First-principles data

r²SCAN + a Boltzmann size-effect model predicts that dizirconium silicide (Zr$_{2}$Si) in I4/mcm, #140 (monocrystalline with (100) top facet, current flow in the plane of that facet and normal to [001], zero surface specularity) (remark: not checked against measurements; its bulk resistivity comes from a calculation that missed its lab check) has a square-wire resistivity at 295 K and 5 nm linewidth of 91.1 μΩ-cm, a square-wire resistivity at 295 K and 10 nm linewidth of 60.7 μΩ-cm and a square-wire resistivity at 295 K and 20 nm linewidth of 45.4 μΩ-cm.

r²SCAN + a Boltzmann size-effect model predicts that CsCl-type RhBe (monocrystalline with (110) top facet, current flow in the plane of that facet and normal to [001], zero surface specularity) (remark: not checked against measurements; its bulk resistivity comes from a calculation that missed its lab check) has a square-wire resistivity at 295 K and 5 nm linewidth of 17.3 μΩ-cm, a square-wire resistivity at 295 K and 10 nm linewidth of 11.5 μΩ-cm and a square-wire resistivity at 295 K and 20 nm linewidth of 8.60 μΩ-cm.